Measurements on Li2B4O7 (I41cd) find a linear thermal expansion coefficient of 11.1 10⁻⁶/K (single crystal, along a). We ran PBEsol, quasi-harmonic to first order on Li₂B₄O₇ (space group I4₁cd, tetragonal) and found that its average linear thermal expansion coefficient at 300 K (PBEsol) is -1.4 ppm/°C, its average α_L (PBEsol, 300–1000 K) is 0.3 ppm/°C, its average Grüneisen parameter at 300 K (PBEsol) is -0.060 and its α_V B_T (300 K, PBEsol) is -0.14 MPa/K.
When LiZnNb₃O₉ (space group Cc, monoclinic) is calculated with r2SCAN, the volume is 12 Å^3/atom.
We ran HSE06 on CrSe (space group Cccm, orthorhombic) and found that its calculated electronic band gap is 2.0 eV.
When Eu2SnCl6 (space group Immm) is calculated with r2SCAN+rVV10, calibrated, the isomer shift δ(¹¹⁹Sn) is 4.38 mm/s.
When Sr₂SnSe₃ (space group Imm2, orthorhombic) is calculated with HSE06, the calculated electronic band gap is 1.1 eV.
We ran r2SCAN on ordered Mg₀.₅Zn₀.₅O (space group Pna2₁, orthorhombic) and found that its electron DOS mass is 0.31 m0, its lightest principal electron mass is 0.32 m0, its electron effective mass in the heaviest direction is 0.32 m0, its energy of the next band above the CBM at the same k-point, relative to the CBM is 4.19 eV, its valence-band DOS effective mass is 5.12 m0 and its effective hole mass m_h* along the direction of smallest mass is 3.41 m0.
We ran r2SCAN on B1 MgSe and found that its m_h* along the heaviest direction is 0.826 m0 and its VB1–VB2 splitting at the VBM is 0.00 eV.
We ran r2SCAN on antiperovskite FeNi₃N and found that its volume is 10 Å^3/atom.
We ran r2SCAN on Ba₂LuSbO₆ (space group Fm3̄m, cubic) and found that its electron DOS mass is 0.37 m0, its lightest principal electron mass is 0.38 m0, its electron effective mass in the heaviest direction is 0.38 m0, its energy of the next band above the CBM at the same k-point, relative to the CBM is 0.97 eV, its valence-band DOS effective mass is 9.01 m0 and its effective hole mass m_h* along the direction of smallest mass is 2.73 m0.
When K₂CN₂ (space group C2/m, monoclinic) is calculated with r2SCAN, the maximum zone-center phonon frequency without the nonanalytic correction is 2012 1/cm, the position of the strongest Raman peak between 700 and 1400 cm⁻¹ is 1270 1/cm, the scattering efficiency S of the strongest band at Raman shifts from 700 to 1400 cm⁻¹ is 57.0 10⁻⁹ per cm and steradian, the total Raman scattering efficiency in the 700–1400 cm⁻¹ range (excluding LO modes) is 57.0 10⁻⁹ per cm and steradian and the peak area of the strongest Raman mode in the 700–1400 cm⁻¹ region normalized to the area of the entire spectrum is 14 %.
We ran r2SCAN on SrMg2Se3 (space group Cmc21) (remark: without LO-TO splitting) and found that its highest phonon wavenumber at q = 0 (without LO–TO splitting) is 294 1/cm.
We ran r2SCAN on SrHgSn₂O₆ (space group R32, rhombohedral) and found that its ΔE_f is -1.8 eV atom⁻¹.